compound & space group & case & theory & remark & result \\
\hline
4H-SiC & P63mc & Na on Si's site, 4H polytype, quasi-cubic (k) Si site, neutral, 3 unpaired electrons, averaged over directions & PBEsol (partly with r²SCAN force constants) + T-matrix and Boltzmann transport & the same calculation in r2SCAN missed its lab check; leaves out scattering by the defect's spin or reorientation; the change in the bonds probably reaches beyond the atoms calculated; from a small supercell, whose images affect the defect strongly & 300 K lattice thermal conductivity at a defect density of 1E17 cm-3 423 W m⁻¹ K⁻¹; phonon thermal conductivity at 300 K and a defect density of 1 × 10¹⁸ cm⁻³ 403 W m⁻¹ K⁻¹; lattice thermal conductivity κ$_{l}$ (300 K, 1e19 defects/cm³) 318 W m⁻¹ K⁻¹; k$_{ph}$ (300 K, defect conc. 1e20 cm⁻³) 167 W m⁻¹ K⁻¹ \\
GaInZnO$_{4}$ & R3m, no. 160 & substitutional Sb impurity at the Ga site ($\mathrm{Sb_{Ga}}$), orientationally averaged, ordered configuration, 1×10²⁰ cm⁻³ defects in the +2 charge state, without scattering by free carriers & PBEsol (partly with r²SCAN force constants) + T-matrix and Boltzmann transport & the same calculation in r2SCAN missed its lab check on dopants that give free carriers; the defect's scattering is probably a little low; the real, disordered material conducts heat much less well & phonon thermal conductivity at 300 K with mean free paths limited to 20 nm by boundary scattering 4.84 W m⁻¹ K⁻¹; phonon thermal conductivity at 300 K with mean free paths limited to 100 nm by boundary scattering 8.40 W m⁻¹ K⁻¹; phonon thermal conductivity at 300 K with mean free paths limited to 1000 nm by boundary scattering 14.3 W m⁻¹ K⁻¹ \\